Calculated properties

Calculations on LiCuZn₆ (Pmm2) with r2SCAN meta-GGA yield a V/N of 13.4 Å^3/atom.